compound, space group, system, theory, result
orthorhombic TiNbSi2(1 0 0) surface, Immm, 5.4 Å film, DFT (PBE), mean nearest-neighbour (NN) spacing 2.586 Å; distance between the top and bottom atomic planes of the slab 3.679 Å; shortest interatomic contact 2.558 Å
tetragonal KInTe2, I4/mcm, -, PBEsol+D3(BJ), m_e* 0.28 mₑ